Computed values

Zr2InC [R3m] | PET-OMAD-S (machine-learned potential) (remark: without LO-TO splitting) | highest phonon wavenumber at q = 0 (without LO–TO splitting) 579 cm⁻¹
In3BN4 [P-43m, cubic] | rev-vdW-DF2 (remark: without LO-TO splitting) | highest phonon wavenumber at q = 0 (without LO–TO splitting) 661 cm⁻¹
La2PtAu intermetallic [R-3m, rhombohedral] | WC (remark: without LO-TO splitting) | highest phonon wavenumber at q = 0 (without LO–TO splitting) 142 cm⁻¹
ZrVMo intermetallic [P3m1, trigonal] | r²SCAN (remark: without LO-TO splitting) | highest phonon wavenumber at q = 0 (without LO–TO splitting) 231 cm⁻¹
L12 VRh3, +1.5% strain along the [111] axis, no transverse cell relaxation | HSE (remark: without LO-TO splitting) | highest phonon wavenumber at q = 0 (without LO–TO splitting) 250 cm⁻¹
TiPd2Sb (titanium palladium antimonide) [P4/mmm, tetragonal] | HSE (remark: without LO-TO splitting) | highest phonon wavenumber at q = 0 (without LO–TO splitting) 244 cm⁻¹
In2SeS [P2/m, monoclinic] | DFT-LDA (remark: doubtful: it relaxed to a cell whose proportions differ from the given one's by over 8%; without LO-TO splitting) | highest phonon wavenumber at q = 0 (without LO–TO splitting) 305 cm⁻¹
GaAl4AsSb4 [R3m, rhombohedral], +1.5% (0001) biaxial strain | r²SCAN (remark: without LO-TO splitting) | highest phonon wavenumber at q = 0 (without LO–TO splitting) 357 cm⁻¹
SrCo3Ga2 intermetallic [P6/mmm, hexagonal] | r²SCAN (remark: doubtful; without LO-TO splitting) | highest phonon wavenumber at q = 0 (without LO–TO splitting) 277 cm⁻¹
ZnSiAs2 [R3m, rhombohedral] | PET-OMat-S (machine-learned potential) (remark: without LO-TO splitting) | highest phonon wavenumber at q = 0 (without LO–TO splitting) 417 cm⁻¹
Hf3S4Se2 [P3m1, trigonal] | HSE06+D3(BJ) (remark: without LO-TO splitting) | highest phonon wavenumber at q = 0 (without LO–TO splitting) 341 cm⁻¹
Cr3Si [Pm-3n], -3.6% biaxial strain in the (110) plane | GGA-PBEsol (remark: without LO-TO splitting) | highest phonon wavenumber at q = 0 (without LO–TO splitting) 487 cm⁻¹
Mg2Sn3 intermetallic [R-3m, rhombohedral] | PET-OMat-S (machine-learned potential) (remark: without LO-TO splitting) | highest phonon wavenumber at q = 0 (without LO–TO splitting) 235 cm⁻¹
ScAgCuIn [F-43m], -1% biaxial strain in the (001) plane | HSE (remark: without LO-TO splitting) | highest phonon wavenumber at q = 0 (without LO–TO splitting) 216 cm⁻¹
ZrTaNb2 intermetallic [Fm-3m, cubic] | r²SCAN (remark: without LO-TO splitting) | highest phonon wavenumber at q = 0 (without LO–TO splitting) 184 cm⁻¹
CaMgAu2Si (calcium magnesium gold silicide) [I-4m2, tetragonal] | GGA-PBEsol (remark: without LO-TO splitting) | highest phonon wavenumber at q = 0 (without LO–TO splitting) 295 cm⁻¹